First-principles data

Within scalar-relativistic ωB97M-V, the isolated neutral Li–B diatomic system (lowest-lying state found, central collision (b = 0), energy in the centre-of-mass frame) (remark: not checked against measurements) is found to have a distance of closest approach (at 1 eV) of 1.401 Å, a distance of closest approach (at 3 eV) of 1.235 Å, a distance of closest approach (at 10 eV) of 0.937 Å, a distance of closest approach (at 30 eV) of 0.637 Å, a distance of closest approach (at 100 eV) of 0.4119 Å and a distance of closest approach (at 300 eV) of 0.2527 Å. the isolated neutral Y–Bi diatomic system (lowest-lying state found, central collision (b = 0), energy in the centre-of-mass frame) was studied in scalar-relativistic Hartree-Fock (remark: not checked against measurements; lacks spin-orbit coupling, which matters here), where its distance of closest approach (at 1 eV) equals 2.422 Å, its distance of closest approach (at 3 eV) equals 2.220 Å, its distance of closest approach (at 10 eV) equals 1.942 Å, its distance of closest approach (at 30 eV) equals 1.633 Å, its distance of closest approach (at 100 eV) equals 1.290 Å and its distance of closest approach (at 300 eV) equals 1.003 Å. the isolated neutral O–P diatomic system (lowest-lying state found, central collision (b = 0), energy in the centre-of-mass frame) was studied in scalar-relativistic MP2 (remark: not checked against measurements), where its distance of closest approach (at 1000 eV) equals 0.3243 Å and its distance of closest approach (at 3000 eV) equals 0.194 Å. Within scalar-relativistic MP2, the isolated neutral Cr–Os diatomic system (lowest-lying state found, central collision (b = 0), energy in the centre-of-mass frame) (remark: not checked against measurements; lacks spin-orbit coupling, which matters here; less sure, as one determinant describes the pair poorly; far from CCSD(T), as second order isn't enough) is found to have a distance of closest approach (at 1 eV) of 1.501 Å, a distance of closest approach (at 3 eV) of 1.466 Å and a distance of closest approach (at 10 eV) of 1.376 Å. the isolated neutral Ca–Re diatomic system (lowest-lying state found, central collision (b = 0), energy in the centre-of-mass frame) was studied in scalar-relativistic r2SCAN (remark: not checked against measurements; lacks spin-orbit coupling, which matters here), where its distance of closest approach (at 1 eV) equals 1.914 Å, its distance of closest approach (at 3 eV) equals 1.768 Å, its distance of closest approach (at 10 eV) equals 1.550 Å, its distance of closest approach (at 30 eV) equals 1.331 Å and its distance of closest approach (at 100 eV) equals 1.070 Å. Within scalar-relativistic CCSD(T), the isolated neutral Si–V diatomic system (lowest-lying state found, central collision (b = 0), energy in the centre-of-mass frame) (remark: not checked against measurements) is found to have a distance of closest approach (at 1000 eV) of 0.4399 Å and a distance of closest approach (at 3000 eV) of 0.288 Å. Within scalar-relativistic MP2, an isolated pair of neutral P and Re atoms (lowest electronic state found, head-on collision, by centre-of-mass energy) (remark: not checked against measurements; lacks spin-orbit coupling, which matters here) is found to have a distance of closest approach (at 1 eV) of 1.653 Å, a distance of closest approach (at 3 eV) of 1.601 Å, a distance of closest approach (at 10 eV) of 1.478 Å, a distance of closest approach (at 30 eV) of 1.297 Å, a distance of closest approach (at 100 eV) of 1.039 Å and a distance of closest approach (at 300 eV) of 0.809 Å. the isolated neutral Na–Nb diatomic system (lowest-lying state found, central collision (b = 0), energy in the centre-of-mass frame) was studied in scalar-relativistic ωB97M-V (remark: not checked against measurements), where its distance of closest approach (at 1000 eV) equals 0.4866 Å and its distance of closest approach (at 3000 eV) equals 0.3177 Å. Within scalar-relativistic PBE0, the isolated neutral Pd–Bi diatomic system (lowest-lying state found, central collision (b = 0), energy in the centre-of-mass frame) (remark: not checked against measurements; lacks spin-orbit coupling, which matters here) is found to have a distance of closest approach (at 1 eV) of 2.044 Å, a distance of closest approach (at 3 eV) of 1.939 Å, a distance of closest approach (at 10 eV) of 1.758 Å, a distance of closest approach (at 30 eV) of 1.540 Å and a distance of closest approach (at 100 eV) of 1.274 Å. an isolated pair of neutral Ag and Lu atoms (lowest electronic state found, head-on collision, by centre-of-mass energy) was studied in scalar-relativistic Hartree-Fock (remark: not checked against measurements), where its distance of closest approach (at 1 eV) equals 2.279 Å, its distance of closest approach (at 3 eV) equals 2.067 Å, its distance of closest approach (at 10 eV) equals 1.751 Å, its distance of closest approach (at 30 eV) equals 1.473 Å, its distance of closest approach (at 100 eV) equals 1.188 Å and its distance of closest approach (at 300 eV) equals 0.949 Å. the isolated neutral Ge–Hg diatomic system (lowest-lying state found, central collision (b = 0), energy in the centre-of-mass frame) was studied in scalar-relativistic LDA (remark: not checked against measurements), where its distance of closest approach (at 1000 eV) equals 0.682 Å and its distance of closest approach (at 3000 eV) equals 0.503 Å. Within scalar-relativistic PBE0, the isolated neutral P–Zr diatomic system (lowest-lying state found, central collision (b = 0), energy in the centre-of-mass frame) (remark: not checked against measurements) is found to have a distance of closest approach (at 1 eV) of 1.712 Å, a distance of closest approach (at 3 eV) of 1.652 Å, a distance of closest approach (at 10 eV) of 1.508 Å, a distance of closest approach (at 30 eV) of 1.294 Å, a distance of closest approach (at 100 eV) of 1.028 Å and a distance of closest approach (at 300 eV) of 0.771 Å.